AgAuCl4, neutral point defect V_Cl (2-fold site) in a sheet, supercell of 36 atoms
functional: DFT-PBEsol
remark: doubtful
electron affinity: 6.16 eV

K8Na3Tl13 (R-3m), neutral point defect V_K (12-fold site), supercell of 24 atoms
functional: DFT-r2SCAN
density of states within about 0.4 eV of the Fermi level: 0.497 states/eV per atom

CaB2H8 (P42/m)
functional: DFT-HSE06
calculated widest gap near the Fermi level: 6.599 eV
calculated gap between filled and empty levels: 6.599 eV

Fe2Al3 (I4/mmm), (001)-oriented surface, thickness t = 7.1 Å
functional: DFT-PBEsol
net moment: 0.00 μB per atom